Simulation summary

monoclinic HfO2 [P2_1/c, No. 14], N-Sn pair (NO–SnHf) by HSE06 => metastable charge-state transition level (-/0) referenced to the VBM 1.67 eV, metastable charge-state transition level (-/0) under the CBM 4.02 eV, metastable charge-state transition level (2-/-) referenced to the VBM 5.26 eV, metastable charge-state transition level (2-/-) under the CBM 0.43 eV